Zr3Ti3GaBi2 in P-62m, hexagonal
functional: LDA
density of states N(E) averaged over approximately EF ± 0.4 eV: 0.607 states/eV per atom

GdCoB2 in Cc
functional: r2SCAN
volume per atom: 13.7 Å³ per atom

PuRh2 in Fd-3m, cubic, Rh-site Ni (NiRh), sublattice concentration 1/16
functional: r2SCAN
remark: doubtful: it includes the strain energy of another functional's geometry
substitution energy: -1.46 eV

Nd2O2S in P-3m1, (10-11) surface, 6.0 Å film
functional: r2SCAN
remark: doubtful: the cell isn't fully relaxed
calculated minimum vertical band gap: 1.116 eV

Zn4Al3InN4O4 in P1
functional: MACE-MPA-0 (machine-learned potential)
incompressibility: 145 GPa

WMnRh6 in P4/mmm, tetragonal
functional: PBEsol+DMFT
largest persistent d-electron local moment in the paramagnet: 3.753 μB
maximum instantaneous local moment of a d shell: 3.896 μB

Cu2InGaSe4 in I-42m, tetragonal, Ga-site Zn (ZnGa), sublattice concentration 1/4
functional: HSE06
remark: doubtful: it includes the strain energy of another functional's geometry
substitution energy: 0.70 eV

Ba2Ag6In in P-3m1, trigonal, (10-10) facet, t_film = 10.9 Å
functional: MACE-MPA-0 (machine-learned potential)
E_surf: 0.44 J m-2